First-principles data

Compound; Space group; Case; Method; Remark; Result
calcium titanate; No. 148; N on the O site, 1/24 substitution; DFT-PBEsol; -; "net spin magnetic moment per cell 1 μB; max. atomic spin moment ms 0.590 μB"
tetragonal strontium hafnate; No. 140; Na on the Sr site, 1/6 substitution; r2SCAN+D3(BJ)-ATM; -; "net spin magnetic moment per cell 0.988 μB; max. atomic spin moment ms 0.092 μB"
LiNbO3-type ZnGeO3; R3c; Re substituting for Ge, 1 in 8; DFT (LDA); -; net spin magnetic moment per cell 2.926 μB
Ba2ZrTiO6; No. 225; neutral antisite Zr on the Ba sublattice, 30 atoms/cell; GAM; -; "net spin magnetic moment per cell 1.999 μB; max. atomic spin moment ms 0.693 μB"
Bi2Se2ClI; No. 156; Ge on the Bi site (6-fold site), 1/8 substitution; rVV10; doubtful: the moment doesn't fit the electron count, so bands are partly filled on this k-mesh; "net spin magnetic moment per cell 0.896 μB; max. atomic spin moment ms 0.142 μB"
Ca6PtO8; No. 225; neutral O vacancy defect (6-fold site), 30 atoms/cell; WC; -; "net spin magnetic moment per cell 0.001 μB; max. atomic spin moment ms 0.000 μB"
Cd2OSe; No. 122; Cu on the Cd site, 1/16 substitution; r2SCAN+D3(BJ); -; "net spin magnetic moment per cell 1 μB; max. atomic spin moment ms 0.440 μB"
monocalcium aluminate; No. 11; Br on the O site (site 3 of 4), 1/16 substitution; DFT-PBEsol; -; "net spin magnetic moment per cell 1 μB; max. atomic spin moment ms 0.123 μB"
Sc2Zr3N4; P-3m1; Ti substituting for Sc, 1 in 8; hybrid DFT (HSE06); doubtful; net spin magnetic moment per cell 0.960 μB
Na2SnBr4; No. 65; neutral Br vacancy defect (5-fold site), 28 atoms/cell; r2SCAN+rVV10; -; "net spin magnetic moment per cell 1 μB; max. atomic spin moment ms 0.365 μB"
ScSnF5; No. 15; neutral interstitial Sc, 28 atoms/cell; DFT (r2SCAN); -; "net spin magnetic moment per cell 1 μB; max. atomic spin moment ms 0.243 μB"
modified spinel magnesium orthosilicate; -; In on the Si site, 1/4 substitution; DFT-PBEsol; -; "net spin magnetic moment per cell 1 μB; max. atomic spin moment ms 0.390 μB"
Rb2K4SbBi; No. 187; Ba on the Rb site (next to 3 Bi and 6 K), 1/6 substitution; HSEsol; doubtful; net spin magnetic moment per cell 1 μB
palmierite-type strontium orthovanadate; -; Ti on the vanadium site, 1/4 substitution; vdW-DF; doubtful: the run may have ended in a false, metastable or unconverged electronic or spin state; "net spin magnetic moment per cell 0.001 μB; max. atomic spin moment ms 0.000 μB"
Ca2BiSbO6; No. 148; Sn on the Sb site, 1/4 substitution; optB88-vdW; doubtful; "net spin magnetic moment per cell 0.403 μB; max. atomic spin moment ms 0.025 μB"
ZnTiSiO5; No. 9; Sb on the Si site, 1/4 substitution; vdW-DF-cx; -; "net spin magnetic moment per cell 1 μB; max. atomic spin moment ms 0.300 μB"
alpha-tellurium dioxide; -; Mn on the Te site, 1/16 substitution; DFT (r2SCAN); -; "net spin magnetic moment per cell 3 μB; max. atomic spin moment ms 2.416 μB"
strontium molybdate; No. 14; Ta on the Mo site, 1/4 substitution; r2SCAN+rVV10; -; "net spin magnetic moment per cell 1 μB; max. atomic spin moment ms 0.700 μB"
zinc-blende ZnS; No. 216; Pd on the Zn site, 1/16 substitution; AM05+U; -; "net spin magnetic moment per cell 1.999 μB; max. atomic spin moment ms 0.857 μB"
Cd2HgZn3Se6; No. 156; Sb on the Cd site (site 2 of 2), dopant: Sb, 12.5%; mBEEF; doubtful: the moment doesn't fit the electron count, so bands are partly filled on this k-mesh; "net spin magnetic moment per cell 0.778 μB; max. atomic spin moment ms 0.190 μB"
AlBN2; No. 44; Zn on the B site (site 1 of 3), dopant: Zn, 25%; mTASK; doubtful; "net spin magnetic moment per cell 0.032 μB; max. atomic spin moment ms 0.027 μB"
tetragonal PbTiO3; P4mm; Te substituting for Pb, 1 in 8; DFT-PBEsol; doubtful: the moment doesn't fit the electron count, so bands are partly filled on this k-mesh; "net spin magnetic moment per cell 1.456 μB; max. atomic spin moment ms 0.126 μB"
Li2BaTiO4; I-42m; neutral Ti-on-Li antisite, 32-atom cell; DFT-PBEsol; -; "net spin magnetic moment per cell 1 μB; max. atomic spin moment ms 0.383 μB"
cinnabar-type cadmium telluride; -; Nb on the Cd site, 1/12 substitution; WC; doubtful: the moment doesn't fit the electron count, so bands are partly filled on this k-mesh; "net spin magnetic moment per cell 1.556 μB; max. atomic spin moment ms 1.391 μB"